{"compound": "zinc silicate phase III", "method": "DFT (r2SCAN)", "bulk modulus [GPa]": 87}